| Formula | Symmetry | System | Functional | Remark | Result |
|---|---|---|---|---|---|
| gaseous MgF(NH2) | - | name: amidofluoromagnesium | PBE0-D3(BJ)//ωB97X-D3(BJ) | not checked against measurements | vertical ionisation energy (VIE) 9.17 eV; IE_ad 8.89 eV; EA (vertical) 0.21 eV; electron affinity E(optimized neutral) − E(optimized anion) 0.54 eV; VDE of the anion 1.13 eV |
| gaseous GaO2 | - | name: gallium dioxide | ωB97M-V without VV10//ωB97X-D3(BJ) | not checked against measurements | α_iso (static, electronic) 5.45 Å3 |
| adsorption structure of Si2Cl6 on dehydrated a-SiO2 bearing 1.4 free OH nm⁻² and strained, surface-exposed silicon atoms | - | coverage 0.69 per nm², intact | r2SCAN+rVV10 | one small patch, and a learned potential made the glass; the surface is metastable, as it has a lower form; at best metastable, as a reacted form is lower in r2SCAN+rVV10 | deformation energy of the substrate 0.01 eV; deformation energy of the adsorbate 0.06 eV; adsorbate-surface interaction energy E_int at the adsorbed geometry -0.82 eV; nonlocal dispersion contribution to the adsorption energy -0.57 eV |
| clean Au(111) | - | ordered monolayer of the phosphonic acid C12H27O3P (R-PO(OH)2 → RPO3* + H2, R = dodecyl), 4.58 molecules per nm², 1 per cell | rev-vdW-DF2 | without the herringbone reconstruction | n(gauche) for the tail bonds 0 per cell; average number of bonds between adsorbate and surface, Nb 3 per molecule; mean bond length between adsorbate O and surface Au 2.13 angstrom |
| gallium antimonide | F-43m | Y_Ga at the (110) APB, charge 0, relative to its site in the bulk | r2SCAN (VASP) | not checked against measurements | site energy ΔE with a coordination shell of 1 Ga and 3 Sb, 1.0 Å from the central plane of the planar defect 0.613 eV; E_seg (3.3 Å from the fault midplane, coordinated by 4 Sb) -0.057 eV; E_seg (5.4 Å from the fault midplane, coordinated by 4 Sb) -0.002 eV |
| the gas-phase dissociation SbMe2(NHMe)⁻ → SbMe(NHMe)⁻ + CH3 | - | - | ωB97M-V//ωB97X-D3(BJ) | not checked against measurements; the ion is at best metastable | energy of dissociation at 0 K 0.86 eV |
| PH3 adsorption on the pristine TiN(111) slab with Ti termination | - | coverage 1.08 per nm², reacted: split into PH (on Ti) and 2 × H (on Ti), 2 P-H bonds opened | rev-vdW-DF2 | the same calculation in r2SCAN+rVV10 missed its lab check; other products may be lower | reactive chemisorption energy, gas-phase reference (negative = exothermic) -5.14 eV |
| gaseous dichloro(methyl)aluminium (AlMeCl2) | - | C atom (bonded to 3 H and Al), isolated molecule | r2SCAN+rVV10 | - | C-H bond distance 1.09 angstrom; C-Al bond distance 1.92 angstrom |
| O + Ar system (two neutral atoms in free space) | - | lowest electronic state found, relative to the separate atoms | scalar-relativistic PBE0 | not checked against measurements | interatomic potential energy U(r) at r = 0.35 Å 957.0 eV; interatomic potential energy U(r) at r = 0.4 Å 693.0 eV; interatomic potential energy U(r) at r = 0.45 Å 520.2 eV; interatomic potential energy U(r) at r = 0.5 Å 399.9 eV; interatomic potential energy U(r) at r = 0.6 Å 234.1 eV; interatomic potential energy U(r) at r = 0.7 Å 131.6 eV |
| nickel disilicide | Fm-3m | freestanding [100]-oriented nanowire, 1.05 nm in diameter,, 36 atoms per repeat, as Ni12Si24 | PBEsol on rescaled r2SCAN geometries | not checked against measurements | energy ΔE above the bulk crystalline phase (T = 0 K) 0.500 eV atom⁻¹; surface excess energy based on nominal area at 0 K 1.61 J/m2 |
| conversion of adsorbed CHCHCHCCHCHC and adsorbed oxygen into adsorbed CCHCHCCHCHC and adsorbed OH on Rh(211) | - | - | optB88-vdW//rev-vdW-DF2 | the same calculation in rev-vdW-DF2 missed its lab check | activation energy relative to the separately adsorbed reactants 1.43 eV |
| cubic indium oxide | - | diffusion of indium-site silicon via indium vacancies, path: the lowest for long-range travel, charge -2 | r2SCAN meta-GGA | a rival form or path lies close; not checked against measurements | ΔP_min, lowest principal value of the transition-state elastic dipole tensor less the orientational average of the ground-state one (P > 0 for expansion) -17.5 eV; middle principal value of the elastic dipole difference between the transition state and the orientational average of the ground state, positive for expansion -11.4 eV; largest principal value of the saddle-point elastic dipole tensor relative to the orientationally averaged ground-state dipole tensor (positive for lattice expansion) -4.8 eV |
| CH3CH(CH3)NCH adsorbed on Al/Ni-terminated NiAl(110) | - | - | rev-vdW-DF2 | - | Bader net charge Q_ads -1.09 e; work function shift on adsorption at 1 adsorbate per 0.94 nm² -0.84 eV; wavenumber of the stiffest harmonic adsorbate mode 3018 cm-1 |
| unsupported (100) nanosheet comprising 8 cationic layers of t-ZrO2 (P42/nmc) | - | indexed on a 3.6 × 3.6 × 5.2 Å cell, with 1 × (O replaced by 2 F) on each face per 37 Å² cell | r2SCAN on r2SCAN+rVV10 geometries | not checked against measurements | parent-crystal ΔE vs. bulk monoclinic (P21/c) 79.8 meV per cation |
| gas-phase dissociative ionization e⁻ + MoCp2Cl2 → MoCpCl2⁺ + Cp + 2 e⁻ | - | - | r2SCAN-D4//ωB97X-D3(BJ) | not checked against measurements | thermodynamic threshold (T = 0 K) 9.45 eV |
| electron attachment to an isolated MoCl4(NH2) molecule with dissociation into neutral MoCl4 and the NH2⁻ anion | - | - | r2SCAN-D4//ωB97X-D3(BJ) | not checked against measurements | thermodynamic threshold (T = 0 K) 1.67 eV |
| reaction Ru(C2H5)Cp(CO)2* → Ru(C2H4)Cp(CO)2* + H* on Ru(10-11) | - | - | RPBE//rev-vdW-DF2 | - | activation energy from the adsorbed reactant 0.81 eV; saddle-point energy with respect to the gaseous reactant 0.12 eV |
| interstitial molecular O2 in amorphous gallium zinc oxide (Ga:Zn = 5:1) | - | at a site beside a void where it rests at charge 0 as a triplet O2 molecule, with O bonded to Zn at 2.46 Å, and O bonded to no metal | HSE06 (relaxed in HSE06) | a learned potential made the glass; not checked against measurements, and a related check on crystals missed; one site in one model | effective correlation energy U 0.14 eV |
| adsorbed Si3H8 on Co/Si-terminated CoSi(100) | - | - | optB88-vdW//rev-vdW-DF2 | the same calculation in rev-vdW-DF2 missed its lab check on binding energies; an adsorbate has partly split; some starts fell apart, so it may be short-lived | ΔG_ads (harmonic approximation, 200 °C, 10 Pa) -1.70 eV; ΔG_ads (harmonic approximation, 300 °C, 10 Pa) -1.39 eV; ΔG_ads (harmonic approximation, 400 °C, 10 Pa) -1.08 eV |
| gas-phase oxidative addition Pt(CH3)2(cod) + Si2H6 → Pt(SiH3)2(CH3)2(cod) | - | cod: 1,5-cyclooctadiene | PW6B95-D3(BJ)//ωB97X-D3(BJ) | the same calculation in ωB97M-V missed its lab check on activation energies | ΔH‡ (298 K, singlet path, vs. separated reactants) 61.4 kJ mol⁻¹ |
| OH⁻ attack on the phosphosilicate glass (PSG) model cluster Si(OH)3-OPO(OH)2 in water with rupture of the Si–O bond | - | 3 further explicit waters, etchant at 1 mol/L, associative path | PBE0-D3(BJ)/SMD//B3LYP-D4 | this method missed its lab check | Δ‡G at 25 °C (greatest increase from the reactants or any preceding local minimum) 49.7 kJ mol⁻¹; log10(k_Eyring/s⁻¹) per bond at 25 °C with 1 mol/L etchant 4.1 |
| gaseous VMe⁺ | - | cation of: methylvanadium | ωB97M-V//ωB97X-D3(BJ) | a structure keeps a stray imaginary mode | multiplicity of the electronic ground state 4 |
| wurtzite Al0.75Sc0.25N with La on 8.33% of the cation sites | - | (0001) film at -2% biaxial strain, one quasi-random Al32Sc12La4N48 cell, single domain | r2SCAN+rVV10 | - | clamped-ion piezoelectric stress constant e33 -0.68 C/m2; e33^int 2.57 C/m2; clamped-ion C33 387 GPa |
| GeSi3 | P-4m2 | Ca on Si's site, an ordered alloy, on the 2g site with 2 Si + 2 Ge neighbours at a mean 2.38 Å | r2SCAN meta-GGA | this charge state isn't settled | shortest Ca–Si bond length, q = 0 2.82 angstrom; Δr(Ca) from the lattice site, q = 0 0.98 angstrom |
| a-InGaZnO4 (low density, 5.24 g/cc) | - | In atom (bonded to 5 O at 2.05 to 2.18 Å), defect-free, quenched sample 7 | LAK on r2SCAN geometries | such values missed their lab check, which had only other elements; a learned potential made the glass | ¹¹⁵In NQCC (C_Q) -193 MHz |
| *SiClF3 → *SiClF2 + *F on Mo3Si(110) (Si-terminated) | - | - | RPBE//rev-vdW-DF2 | - | saddle-point energy with respect to the gaseous reactant 1.20 eV |
| anatase (titanium dioxide) | - | aluminum–vacancy complex (Al_Ti–v_O), charge +1, atom: Al with 5 O at 1.77 to 1.86 Å, part of the defect | HSE06 ΔSCF on r2SCAN geometries | such values missed their lab check, which had only other elements; HSE06 may give another structure | Al 2p XPS chemical shift vs. Al on the Ti site (q = -1) 0.09 eV |
| bare a-HfO2 | - | reaction MoCl5 → MoCl4* + Cl* at a full inhibitor layer of butanethiol (bound by BuSH → C4H9S* + H*; 0.8 per nm²), 1.19 nm² cell, gas at 10 Pa | transition-state theory on rev-vdW-DF2//r2SCAN+rVV10 | not checked against measurements; from a constrained structure, not a true saddle; its electronic state is in doubt; one patch of a glass that a learned potential made; with estimated vibrations | Arrhenius activation energy of the reaction from the adsorbed state at 400 °C 0.78 eV; decadic logarithm of the rate coefficient in s⁻¹ for reaction out of the adsorbed state at 400 °C 7.4; log10 of the backward rate constant (s⁻¹) at 400 °C 5.5; log₁₀ of the forward reaction rate per surface site (s⁻¹) at 400 °C, back reaction ignored 4.1 |
| fully H-covered 4H-SiC(0001) with one adatom on each top Si site | - | reaction Si-H* + RuCp2 → Si-Ru(C5H5)* + CpH (RuCp2 = bis(cyclopentadienyl)ruthenium), 0.98 nm² cell | r2SCAN+rVV10 | not checked against measurements; on the hexagonally stacked one of this polytype's two terraces; the gaseous product is hardly bound there | energy change of reaction from isolated reactants to adsorbed products 2.24 eV |
| one Mn atom on free-standing monolayer 1H-MoTe2 with two Te vacancies, one in each face and as close as they can be | - | where it lands | r2SCAN+rVV10 | - | Bader charge of Mn 0.57 e; Hirshfeld spin population of Mn, N↑ − N↓ 4.20 μB; total magnetization 3 μB; r_min(Mn–Mo) 2.54 angstrom |
| Si(100)-(2×1), with one OH and one H on each dimer, and every OH on the same side of the row | - | C atom (in C3H6O2; bonded to 3 H and C) of reacted EtCOOH (inserted into a surface Si-Si bond), coverage 0.85 per nm² | r2SCAN ΔSCF on r2SCAN+rVV10 geometries | other products may be lower | binding energy Eb of the carbon 1s level with respect to the vacuum level of the surface without adsorbates (calibrated to one measured line) 289.32 eV |
| gaseous MnMe(CO)2 | - | name: dicarbonyl(methyl)manganese | PBE0-D3(BJ)//ωB97X-D3(BJ) | the triplet is spin-contaminated, so the true gap may differ much | triplet–quintet electronic energy gap, E(triplet) − E(quintet) 0.51 eV |